{"formula": "In0.5Ga0.5As(110) surface without adsorbates", "case": "recoil ejection of In from the surface, 6.059 eV In recoil perpendicular to and away from the surface, site 0.71 Å below the outermost atom, 3 In–As surface bonds, cell area 1.46 nm², 0 K, one run", "xc": "r2SCAN molecular dynamics", "kinetic energy of In along the surface normal at t = 147.81 fs [eV]": 1.96, "kinetic energy of In along the surface normal at t = 179.23 fs [eV]": 1.50, "kinetic energy of In along the surface normal at t = 208.63 fs [eV]": 1.18, "kinetic energy of In along the surface normal at t = 244.63 fs [eV]": 0.97}
{"formula": "InAs(110) surface without adsorbates", "case": "recoil ejection of In from the surface, 6.49 eV In recoil perpendicular to and away from the surface, site 0.72 Å below the outermost atom, 3 In–As surface bonds, cell area 1.57 nm², 0 K, one run", "xc": "r2SCAN molecular dynamics", "kinetic energy of In along the surface normal at t = 16.28 fs [eV]": 5.95, "kinetic energy of In along the surface normal at t = 33.99 fs [eV]": 4.90, "kinetic energy of In along the surface normal at t = 50.29 fs [eV]": 4.00, "kinetic energy of In along the surface normal at t = 71.73 fs [eV]": 3.55, "kinetic energy of In along the surface normal at t = 94.18 fs [eV]": 3.25, "kinetic energy of In along the surface normal at t = 113.84 fs [eV]": 2.89}